Computed values

Task: estimate the DFT (r2SCAN) result for LaNi₃Sb₂O₁₂ (P3̄, trigonal).
Answer: density 6.09 g/cm³, energy above competing phases 71 meV/atom, cohesive energy 4.72 eV/atom and states at Fermi level 0.28 per eV per atom

Q: What does r2SCAN+rVV10 give for La2FeTe4 (P21)?
A: The density is 6.16 g/cm³, the energy above competing phases is 152 meV/atom and the cohesive energy is 4.60 eV/atom.

Q: What does r2SCAN+U+rVV10 give for Ta₂VO₇ (Pnma, orthorhombic)?
A: The density is 7.78 g/cm³ and the energy above competing phases is 39 meV/atom.

Task: estimate the DFT (r2SCAN) result for VAu (I4₁/amd, tetragonal).
Answer: density 12.81 g/cm³, cohesive energy 4.13 eV/atom and states at Fermi level 0.593 per eV per atom

Q: What does DFT (r2SCAN) give for Hf₃MoN₆ (P6̄2m, hexagonal)?
A: The density is 8.02 g/cm³, the energy above competing phases is 246 meV/atom and the cohesive energy is 6.54 eV/atom.

Q: What does r2SCAN+rVV10 give for IrSi₂O₆ (P1̄, triclinic)?
A: The density is 5.12 g/cm³, the energy above competing phases is 150 meV/atom and the cohesive energy is 6.03 eV/atom.

Task: estimate the DFT (r2SCAN) result for Th₃SeS₂ (Immm, orthorhombic).
Answer: density 9.53 g/cm³, energy above competing phases 10 meV/atom, cohesive energy 6.30 eV/atom and states at Fermi level 0.64 per eV per atom

Task: estimate the r2SCAN+rVV10 result for ScAg₃Sb₂ (P3̄m1, trigonal).
Answer: density 7.99 g/cm³, energy above competing phases 113 meV/atom, cohesive energy 3.48 eV/atom and states at Fermi level 0.08 per eV per atom

Q: What does r2SCAN+rVV10 give for BiSc2F3 (P2/m)?
A: The density is 4.82 g/cm³, the energy above competing phases is 132 meV/atom, the cohesive energy is 5.28 eV/atom and the states at Fermi level is 0.12 per eV per atom.

Task: estimate the DFT (r2SCAN) result for Co₃Ni₃Cu (P2/m, monoclinic).
Answer: density 9.20 g/cm³, energy above competing phases 20 meV/atom, cohesive energy 4.58 eV/atom and states at Fermi level 0.59 per eV per atom

Q: What does DFT (r2SCAN) give for AgBI4 (P-42c)?
A: The density is 4.52 g/cm³ and the cohesive energy is 2.51 eV/atom.

Task: estimate the DFT (r2SCAN) result for Hf3Cr3Si3H2 (Pmmn).
Answer: density 8.83 g/cm³, energy above competing phases 14 meV/atom, cohesive energy 4.89 eV/atom and states at Fermi level 0.33 per eV per atom

Q: What does DFT-PBEsol give for Ti₄Mn₂C₅As (P6₃/mmc, hexagonal)?
A: The density is 5.96 g/cm³, the energy above competing phases is 12 meV/atom and the states at Fermi level is 0.37 per eV per atom.

Q: What does r2SCAN+rVV10 give for FeGeS₂ (P4̄, tetragonal)?
A: The density is 3.90 g/cm³, the energy above competing phases is 56 meV/atom, the cohesive energy is 4.16 eV/atom and the states at Fermi level is 0.14 per eV per atom.

Q: What does r2SCAN+rVV10 give for Ba3PdSe4 (Pmmm)?
A: The density is 5.48 g/cm³, the energy above competing phases is 64 meV/atom, the cohesive energy is 4.57 eV/atom and the states at Fermi level is 0.33 per eV per atom.

Q: What does DFT (r2SCAN) give for Th₄FeC₃ (Amm2, orthorhombic)?
A: The density is 10.90 g/cm³, the cohesive energy is 6.58 eV/atom and the states at Fermi level is 0.622 per eV per atom.

Q: What does DFT (r2SCAN) give for Co₂Ni₃In (Cm, monoclinic)?
A: The density is 8.93 g/cm³, the energy above competing phases is 41 meV/atom, the cohesive energy is 4.35 eV/atom and the states at Fermi level is 0.52 per eV per atom.

Task: estimate the DFT (r2SCAN) result for Zr₂B₂N (R3̄m, rhombohedral).
Answer: density 6.58 g/cm³, cohesive energy 7.11 eV/atom and states at Fermi level 0.128 per eV per atom

Q: What does DFT (r2SCAN) give for CuCr₄VS₈ (F4̄3m, cubic)?
A: The density is 3.88 g/cm³ and the cohesive energy is 4.31 eV/atom.

Task: estimate the DFT (r2SCAN) result for Ca₂ZnP₂ (Cmc2₁, orthorhombic).
Answer: density 3.14 g/cm³, energy above competing phases -65 meV/atom and cohesive energy 3.65 eV/atom

Task: estimate the DFT (r2SCAN) result for Zr2GeO6 (P21/c).
Answer: density 6.00 g/cm³ and cohesive energy 6.69 eV/atom

Task: estimate the r2SCAN+U result for La₂NiIrO₆ (P2₁/c, monoclinic).
Answer: density 8.34 g/cm³ and energy above competing phases -4 meV/atom

Task: estimate the r2SCAN+U result for CaCuO₂ (P4/mmm, tetragonal).
Answer: density 4.82 g/cm³ and energy above competing phases 13 meV/atom

Task: estimate the DFT (r2SCAN) result for ordered In₂.₅Al₀.₅O₂ (P2/m, monoclinic).
Answer: density 6.44 g/cm³, energy above competing phases 69 meV/atom, cohesive energy 4.23 eV/atom and states at Fermi level 0.14 per eV per atom

Q: What does DFT (r2SCAN) give for ZnZrN (P4/nmm, tetragonal)?
A: The density is 7.23 g/cm³, the energy above competing phases is 232 meV/atom, the cohesive energy is 5.05 eV/atom and the states at Fermi level is 0.32 per eV per atom.

Q: What does DFT (r2SCAN) give for Ti2SiC (P63/mmc)?
A: The density is 4.39 g/cm³, the energy above competing phases is 34 meV/atom, the cohesive energy is 6.27 eV/atom and the states at Fermi level is 0.36 per eV per atom.

Task: estimate the r2SCAN+U+rVV10 result for CoSbF₆ (P1̄, triclinic).
Answer: density 4.46 g/cm³ and energy above competing phases 47 meV/atom

Task: estimate the DFT (r2SCAN) result for Co₄Rh₅Pt (P3̄m1, trigonal).
Answer: density 12.17 g/cm³, energy above competing phases 60 meV/atom, cohesive energy 5.17 eV/atom and states at Fermi level 0.87 per eV per atom

Q: What does r2SCAN+U+rVV10 give for BiTiO₃ (Fd3̄m, cubic)?
A: The density is 7.70 g/cm³, the energy above competing phases is 76 meV/atom and the states at Fermi level is 0.06 per eV per atom.

Q: What does DFT (r2SCAN) give for Mn₂SiC (R3̄m, rhombohedral)?
A: The density is 5.94 g/cm³, the energy above competing phases is 152 meV/atom and the cohesive energy is 4.80 eV/atom.

Task: estimate the r2SCAN+rVV10 result for ordered Sb₂Se₂.₅S₀.₅ (Pmn2₁, orthorhombic).
Answer: density 5.52 g/cm³, energy above competing phases 1 meV/atom and cohesive energy 3.07 eV/atom

Q: What does DFT (r2SCAN) give for CaMoFe (Cmcm, orthorhombic)?
A: The density is 4.53 g/cm³, the energy above competing phases is 149 meV/atom, the cohesive energy is 3.98 eV/atom and the states at Fermi level is 0.62 per eV per atom.